Compound	System	Method	Remark	Mean length of the stretching bonds [Å]
bare ruthenium (0001) substrate	band of the Si-C stretch of CH3 bonded to Si (the lower in wavenumber of 2 such; one mode per cell) at the reacting site after the step SiMe3* → SiMe2* + Me* (earlier: SiMe3(NMe2) dissociates at its bond to NMe2), lateral cell size 1.0 nm²	rev-vdW-DF2	the product may have lower forms	1.934
a-InGaZnO₄ terminated by OH at an areal density of 6.9 nm⁻²	band of the Ga-O stretch of OH bonded to Ga (the lower in wavenumber of 2 such; one mode per cell) at the reacting site before the step O-H* + O-AlCl2* → (O)2AlCl* + HCl (earlier: AlCl3 monomer binds at O-H and loses Cl as HCl), lateral cell size 1.2 nm²	rev-vdW-DF2	one small patch, and a learned potential made the glass; other bonds also changed, which the equation doesn't show	1.833